First-principles data

TM predicts that SrGe2 in Pnma has a calculated widest gap near the Fermi level of 0.488 eV and a calculated gap between filled and empty levels of 0.488 eV.
LDA gives a tetragonal MgLaGa2Al(100) slab in I-4m2 (10.8 Å film) (remark: doubtful: it includes the strain energy of another functional's geometry) a surface energy of 1.20 J/m2.
PBEsol gives a film with its surfaces parallel to the (11-20) planes of CsReCl6 (about 14 Å thick (on the ordered crystal's own axes), with I for the outermost Cl) a mean distance to the nearest neighbour of 2.486 Å, a height between the outermost atoms of 13.91 Å and a distance from a replaced site to the nearest atom of the rest of the film of 2.649 Å.
PET-OMAD-S (machine-learned potential) predicts that a gold atom occupying a palladium lattice site (12-fold site) in monoclinic LaPd8Cu4 in C2/m (1 in 16) has a substitution energy of -0.17 eV.
LDA gives a free-standing 2D crystal of monoclinic SnSSe in C2/c (1 layer) an ionization potential of 6.50 eV.
r2SCAN gives tetragonal SnSi3 in P-4m2 a lattice constant a of 4.036 Å, a lattice constant c of 11.50 Å, a density of 3.598 g/cm³, a mean distance to the nearest neighbour of 2.457 Å and a mean distance from Sn to its 4 nearest neighbours of 2.558 Å.
PBEsol predicts that a tetragonal Sr4SbTe2Cl(100) slab in I4/mmm (16.3 Å film) has a surface energy of 0.34 J/m2.
MACE-MPA-0+D3(BJ) (machine-learned potential) gives a neutral O vacancy (site 3 of 3) in PtS2O8 in C2/m (33-atom cell, from the pure elements) a formation energy of 2.52 eV.
DD-RSH-CAM gives a selenium atom occupying a silver lattice site in orthorhombic AgCNS (1 in 8) (remark: doubtful: the result may have an error that comes from the set-up or the analysis) a largest spin moment on one atom of 0.223 μB.
PBEsol gives neutral nitrogen at an interstitial site in shandite-type Pd3Tl2S2 (28-atom cell, from the pure elements) a formation energy of 2.36 eV.
BLYP predicts that the (110) surface of MnFe2Ni3 in Amm2 (3.7 Å film) has a density of states within about 0.2 eV of the Fermi level of 1.057 states/eV per atom, a spin polarisation near the Fermi level of -72.60 % and a largest spin moment on one atom of 3.810 μB.
HSE06+D3(BJ) predicts that an oxygen atom occupying a selenium lattice site in 1T-TiSe2 (1 in 18) (remark: doubtful: the average over energy may be far from the value at the Fermi level itself, and can even change the other way) has a density of states within about 0.4 eV of the Fermi level of 0.115 states/eV per atom.